Simulation summary

We ran ωB97M-V/C-PCM//B3LYP-D4 on the aqueous Ge(OH)-OGeOH + HCl reaction (Ge–O cleavage, GeO cluster model) (extra explicit H2O: 3, etchant: 1 mol/L, preassociated, mechanism: associative) (remark: this method missed its lab check) and found that its Gibbs energy of the product complex relative to the separated reactants (25 °C) is -37.1 kJ/mol.
When the Ge-Ge bond scission of the native-oxide-covered Ge model cluster Ge(OGeH3)2(GeH3)-GeH3 by OH⁻ in water (3 additional explicit water molecules, 1 M etchant, associative mechanism) is calculated with PBE0-D3(BJ)/SMD//B3LYP-D4 (remark: this method missed its lab check), the Gibbs energy of the product complex relative to the separated reactants (25 °C) is 12.2 kJ/mol.
We ran ωB97M-V/C-PCM//B3LYP-D4 on the aqueous cleavage of the W-O bond of WO2(OH)-OWO2OH (a cluster model of WO3) by water (helped by NH3) (3 further explicit waters, etchant at 1 mol/L, hydrolysis) (remark: this method missed its lab check; includes the metal's uptake of water; the metal may hold too few waters; forms with a further bridge, which can be much lower, were left out) and found that its Gibbs energy of the product complex relative to the separated reactants (25 °C) is -77.2 kJ/mol.
We ran ωB97M-V/SMD//B3LYP-D4 on the aqueous In(OH)2(H2O)-PH2 + HF reaction (In–P cleavage, InP cluster model) (3 additional explicit waters, etchant concentration 1 mol/L, via initial coordination of the entering group to the metal) (remark: this method missed its lab check; includes the metal's uptake of water; the metal may hold too few waters) and found that its Gibbs energy of the product complex relative to the separated reactants (25 °C) is -4.8 kJ/mol.
When the aqueous cleavage of the Si-N bond of Si(CH2SiH3)(OH)2-NHSiH3 (a cluster model of SiCN) by HO2⁻ (keeping its O-O bond) (3 further explicit waters, etchant at 1 mol/L, associative path) is calculated with ωB97M-V/SMD//B3LYP-D4 (remark: this method missed its lab check), the Gibbs energy of the product complex relative to the separated reactants (25 °C) is -16.8 kJ/mol.
We ran ωB97M-V/C-PCM//B3LYP-D4 on the aqueous-phase reaction of NH2O⁻ with the hydrogen-terminated Si10 cage that cleaves the Si(OH)F-Si bond at an edge site representing the (100) surface (3 additional explicit water molecules, 1 M etchant, associative mechanism) (remark: this method missed its lab check) and found that its Gibbs energy of the product complex relative to the separated reactants (25 °C) is -114.0 kJ/mol.
When the aqueous cleavage of the Si-N bond of Si(NH2)(OH)2-NHSiH3 (a cluster model of silicon nitride) by HO2⁻ (keeping its O-O bond) (3 further explicit waters, etchant at 1 mol/L, associative path) is calculated with LC-ωPBE-D3(BJ)/SMD//B3LYP-D4 (remark: this method missed its lab check), the Gibbs energy of the product complex relative to the separated reactants (25 °C) is -18.1 kJ/mol.
We ran PBE0-D3(BJ)/SMD//B3LYP-D4 on aqueous-phase scission of the Si-N linkage of the cluster Si(NHSiH3)2(NH2)-NH2 (model for Si3N4) by HO2⁻, keeping the anion's O-O bond unbroken (3 additional explicit water molecules, 1 M etchant, associative mechanism) (remark: this method missed its lab check) and found that its Gibbs energy of the product complex relative to the separated reactants (25 °C) is -37.6 kJ/mol.
We ran r2SCAN-D4/SMD//B3LYP-D4 on the splitting of the Ge-Ge bond by aqueous F⁻ in the Ge(GeH3)(OH)2-GeH3 cluster representing germanium (1 additional explicit water molecule(s), etchant 1 mol/L, associative pathway) (remark: this method missed its lab check; with so few waters the separated reactants lie too high, so the etchant seems too reactive) and found that its Gibbs energy of the product complex relative to the separated reactants (25 °C) is -12.5 kJ/mol.
We ran r2SCAN-D4/SMD//B3LYP-D4 on Si–Si bond cleavage in the silicon cluster model Si(SiH3)3-SiH3 by OH⁻ in the presence of N(CH3)4⁺ in aqueous solution (extra explicit H2O: 3, etchant: 1 mol/L, preassociated, mechanism: associative) (remark: this method missed its lab check) and found that its Gibbs energy of the product complex relative to the separated reactants (25 °C) is -44.5 kJ/mol.
We ran ωB97M-V/SMD//B3LYP-D4 on the aqueous Zr(OH)3-OZr(OH)3 + HF reaction (Zr–O cleavage, ZrO2 cluster model) (no added explicit water, 1 mol L⁻¹ etchant, pathway initiated by coordination of the incoming group at the metal) (remark: this method missed its lab check; includes the metal's uptake of water; the metal may hold too few waters; forms with a further bridge, which can be much lower, were left out) and found that its Gibbs energy of the product complex relative to the separated reactants (25 °C) is -20.8 kJ/mol.
When the aqueous cleavage of the Ge-O bond of Ge(GeH3)2(OH)-OGeH3 (a cluster model of germanium's native oxide) by H3PO4 (3 further explicit waters, etchant at 1 mol/L, associative path) is calculated with ωB97M-V/SMD//B3LYP-D4 (remark: this method missed its lab check), the Gibbs energy of the product complex relative to the separated reactants (25 °C) is -2.1 kJ/mol.
We ran LC-ωPBE-D3(BJ)/SMD//B3LYP-D4 on the aqueous cleavage of the Si-O bond of SiF3-OSiH3 (a cluster model of SiO2) by F⁻ (6 further explicit waters, etchant at 1 mol/L, associative path) (remark: this method missed its lab check) and found that its Gibbs energy of the product complex relative to the separated reactants (25 °C) is -29.2 kJ/mol.
We ran ωB97M-V/C-PCM//B3LYP-D4 on the aqueous etch step in which water, assisted by NH3, cleaves the Si-Si bond of the Si cluster model SiH(SiH3)(OH)-SiH3 (3 additional explicit water molecules, 1 M etchant, associative mechanism) (remark: this method missed its lab check) and found that its Gibbs energy of the product complex relative to the separated reactants (25 °C) is -66.1 kJ/mol.
When Sn-O bond breaking by HF2⁻(aq) in SnO2 modeled as a Sn(OH)F2-OSn(OH)3 cluster (3 additional explicit waters, etchant concentration 1 mol/L, via initial coordination of the entering group to the metal) is calculated with r2SCAN-D4/SMD//B3LYP-D4 (remark: this method missed its lab check; includes the metal's uptake of water; the metal may hold too few waters; forms with a further bridge, which can be much lower, were left out), the Gibbs energy of the product complex relative to the separated reactants (25 °C) is -194.8 kJ/mol.
We ran ωB97M-V/C-PCM//B3LYP-D4 on Si(CH3)F2–OSiH3 + HF (aqueous Si–O cleavage, low-k organosilicate cluster model) (3 additional explicit water molecules, 1 M etchant, associative mechanism) (remark: this method missed its lab check) and found that its Gibbs energy of the product complex relative to the separated reactants (25 °C) is 36.9 kJ/mol.